crystal; case; functional; remark; result
AlSb; Cd substitutional on Al, Δμi = 0 for all elements, relative to the elemental phases; rev-vdW-DF2 with HSE06 band edges; not checked against measurements; "E_form (EF at midgap) 0.63 eV; ground-state defect charge for EF − EV = Eg/2 -1 e"
oxygen-vacancy–sulfur complex near the interface of an amorphous HfO2 film on amorphous In2O3; a-HfO2 side of interface 1, d = 5.4 Å; DFT-HSE06; "one site in one model; a metastable level; this method missed its lab check"; ε(+1/0) − E_VBM, a-In2O3 1.11 eV